Calculated properties

rev-vdW-DF2 predicts that the reaction IrCp(CO)2* + O* → IrCp(CO)* + CO2* on Ir(211) precovered with 7.7 O per nm² (cell cross-section 1.82 nm^2) (remark: the barrier may be too low, as DFT didn't follow the whole path; DFT didn't follow the whole path) has a Ir-C distance in the transition state (breaking bond) of 2.13 Å, a C-O distance in the transition state (forming bond) of 1.58 Å, a magnitude of the transition state's imaginary frequency (rigid slab) of 217 cm-1, a net Bader charge on the adsorbate in the transition state of -0.44 e and a zero-point correction to the forward barrier of -0.04 eV.